{"compound": "tetragonal K2AlH5 (potassium aluminum hydride)", "space_group": "No. 123", "method": "LDA", "calculated widest gap near the Fermi level [eV]": 1.894, "calculated gap between filled and empty levels [eV]": 1.894}
{"compound": "La4AsTe3", "space_group": "Cmmm", "system": "Br substituting for Te (site 2 of 2), 1 in 12", "method": "r²SCAN", "substitution energy [eV]": 0.5}
{"compound": "tetragonal ordered YIn0.2Al0.8", "space_group": "No. 123", "method": "MS0", "density of states within about 0.4 eV of the Fermi level [states/eV per atom]": 0.401}
{"compound": "monoclinic Sc3Ag3Te4Se2", "space_group": "No. 12", "method": "r²SCAN", "bulk modulus [GPa]": 58}
{"compound": "rhombohedral BiFeO3", "space_group": "No. 161", "system": "Au-for-Bi substitution (Au_Bi), 1 out of 8", "method": "PBEsol+DMFT", "largest lasting moment of a d shell in the paramagnet [μB]": 4.692, "largest instantaneous moment of a d shell [μB]": 4.721}
{"compound": "rhombohedral Sc-Hf-Al compound Sc4HfAl2", "space_group": "No. 166", "system": "(11-20) surface plane, slab thickness = 9.6 Å", "method": "r²SCAN", "surface energy [J/m²]": 1.4}
{"compound": "Rb3OI", "space_group": "Pm-3m", "system": "S substituting for I, 1 in 8", "method": "r²SCAN", "lattice constant a [Å]": 5.537, "mean distance from the doped site to its 12 nearest neighbours [Å]": 3.696, "change in volume per atom [%]": -2.083}
{"compound": "W3MoS3Te5", "space_group": "P1", "system": "P substituting for S (site 3 of 3), 1 in 6", "method": "r2SCAN+rVV10+SOC", "remark": "doubtful: it includes the strain energy of another functional's geometry", "substitution energy [eV]": 1.4}
{"compound": "trigonal Zr3CuAl3Si2 (zirconium copper aluminum silicide)", "space_group": "No. 157", "system": "neutral Zr on the Cu site (Zr_Cu), 54-site supercell", "method": "HSE06", "density of states within about 0.4 eV of the Fermi level [states/eV per atom]": 0.400}
{"compound": "IrNi3Ge2", "space_group": "Pmc21", "system": "Ga substituting for Ge (next to 4 Ir and 5 Ni), 1 in 8", "method": "r²SCAN", "substitution energy [eV]": -0.2}
{"compound": "tetragonal Sr2NiH5 (strontium nickel hydride)", "space_group": "No. 107", "system": "(100) surface plane, slab thickness = 5.2 Å", "method": "r²SCAN", "work function [eV]": 2.0}
{"compound": "Ta3Ti2V2C7", "space_group": "R-3m", "method": "PBEsol", "density of states within about 0.4 eV of the Fermi level [states/eV per atom]": 0.354}